At the HSE level, YMnFeAl2C (space group Pmmm) (remark: doubtful) shows an average volume per atom of 15.0 Å^3/atom.
At the HSE level, Ca2CN2BrI (space group Cm) shows a calculated band gap E_g of 4.88 eV.